{"formula": "cubic HfFeRhAl(110) surface", "sg": "F-43m", "case": "6.5 Å thick layer", "xc": "DFT-PBEsol", "mean nearest-neighbour distance [Å]": 2.577, "film thickness t from the outermost nuclear positions [Å]": 4.400, "minimum atomic pair distance r_min [Å]": 2.534}
{"formula": "tetragonal BaSrMg₂Si₂", "sg": "P4mm", "case": "neutral Mg_Ba center, 24-atom cell, chemical potentials of the pure elements", "xc": "DFT-r2SCAN", "formation enthalpy [eV]": 1.80}
{"formula": "tetragonal RuRhPt₂Al₄(110) surface", "sg": "P4mm", "case": "10.9 Å thick layer", "xc": "AM05", "electronic density of states near the Fermi level (within about 0.2 eV) [states/eV per atom]": 0.341}
{"formula": "tetragonal Mn₂GeSe₄(101) surface", "sg": "I-42m", "case": "5.1 Å thick layer", "xc": "DFT-PBEsol", "remark": "not the ground state", "max. atomic spin moment ms [μ_B]": 4.081}
{"formula": "monoclinic InAl₂Sb₃(010) surface", "sg": "Cc", "case": "20.0 Å thick layer", "xc": "DFT-HSE06", "mean nearest-neighbour distance [Å]": 2.688, "film thickness t from the outermost nuclear positions [Å]": 18.28, "minimum atomic pair distance r_min [Å]": 2.634}
{"formula": "tetragonal ScHf₂Zr₄Ti", "sg": "P4/mmm", "xc": "SOGGA", "electronic density of states near the Fermi level (within about 0.4 eV) [states/eV per atom]": 1.421}
{"formula": "orthorhombic La₃NbO₇", "sg": "C222₁", "case": "Hf_Nb center, 1 in every 4 substituted", "xc": "DFT-r2SCAN", "substitutional energy [eV]": 0.46}
{"formula": "trigonal Li₂TeCl₆", "sg": "P-31m", "case": "2D form, number of layers: 3", "xc": "r²SCAN+D3(BJ)", "cleavage energy [J m-2]": 0.20}
{"formula": "Mg4CuZn", "sg": "I422", "case": "(100) surface, 6.5 Å film", "xc": "PET-MAD-S 1.6 (machine-learned potential)", "surface energy per unit area [J m-2]": 1.09}
{"formula": "orthorhombic GeS", "sg": "Pnma", "case": "Cu substituting for Ge, 1 in 16", "xc": "DFT (LDA)", "theoretical width of the largest electronic gap close to EF [eV]": 1.006, "theoretical HOMO-LUMO energy gap ΔEHL [eV]": 0.000, "experiment": "undoped GeS (orthorhombic, Pnma): band gap = 1.8 eV"}
{"formula": "Th2Fe17H3", "sg": "R-3m", "case": "Ta substituting for Th, 1 in 4", "xc": "DFT-PBEsol", "remark": "doubtful", "substitutional energy [eV]": 1.32}
{"formula": "KInH", "sg": "R-3m", "case": "Na substituting for K, 1 in 8", "xc": "DFT (LDA)", "remark": "doubtful: it includes the strain energy of another functional's geometry", "substitutional energy [eV]": 0.48}
{"formula": "Cs2KI3", "sg": "P-3m1", "xc": "EV93", "harmonic mean of the directional hole effective masses [m_e]": 1.686}
{"formula": "tetragonal Hf₅SnSb₂(101) surface", "sg": "I4/mcm", "case": "10.0 Å thick layer", "xc": "DFT-r2SCAN", "WF [eV]": 3.91}
{"formula": "orthorhombic VPd₅(010) surface", "sg": "Cmmm", "case": "22.8 Å thick layer", "xc": "DFT-HSE06", "magnetization M [μB/atom]": 0.26}
{"formula": "cubic Ti₄SnTe₈", "sg": "F-43m", "xc": "SevenNet-l3i5 (machine-learned potential)", "minimum optical phonon frequency ω_min at the Γ point (imaginary modes negative) [cm⁻¹]": 24.13}